Computed values

Task: estimate the rev-vdW-DF2 result for the reaction Ni(CH2CHCH2)2* → Ni(CH2CHCH2)* + CH2CHCH2* on Ni-terminated δ-Ni2Si(100) (axes b < a < c) precovered with 4.8 I per nm² (1.05 nm² cell) (remark: this method missed its lab check on clean surfaces' barriers; the layer rearranges into a higher form than its reference, and a lower one may exist).
Answer: ETS − E(gas-phase reactant) -0.76 eV

Task: estimate the HSE06 on r2SCAN+rVV10 geometries result for polar orthorhombic ZrO2 (space group 29) with cation-site Ga at 6.25% and compensating O vacancies on 1.56% of the O sublattice (epitaxially strained to the (111) plane of the polar phase at +1% biaxial strain, in its own lowest-energy orientation, single Zr30Ga2O63 SQS) (remark: not checked against measurements).
Answer: calculated band gap (counting any defect levels) 5.10 eV